* additional lithium atom in the amorphous Ir45Ta55 matrix, relaxed from the largest voids, mean over sites: r²SCAN (remark: a learned potential made the glass) Bader charge of Li (at the easiest hop's saddle) 0.81 e, Bader volume of Li (at the easiest hop's saddle) 2.7 Å³, magnetic moment of Li (at the easiest hop's saddle) 0 μB, distance from Li to its nearest atom (at the easiest hop's saddle) 2.27 Å